Calculated properties

formula	symmetry	case	functional	remark	C_Q(¹¹⁵In) [MHz]	η_Q	net spin within the atom's Voronoi cell [electrons]	net s-electron spin within the atom's projector augmented-wave sphere [electrons]	d-orbital spin population in the atom's PAW sphere [electrons]
bixbyite In2O3	Ia-3	Mo on In's site next to a vacancy of In, charge +1, spin 1/2, on the In site with 6 O at a mean 2.18 Å and the In site with 6 O at a mean 2.19 Å, about C1 symmetry, nucleus: In with 6 O at 2.13 to 2.22 Å, 4.16 Å from the atom with the most spin	HSE06 hybrid DFT	this charge is never the stable one	166	0.50	0.000	-0.001	0.001